DFT results

With DFT-r2SCAN, we obtain for Cu4Zn5CoS10 (#160) a net moment of 0.0 μB/atom.
With DFT-r2SCAN, we obtain for the (001) surface of ZnSnN2 (P-4m2) a surface energy of 1.8 J/m2.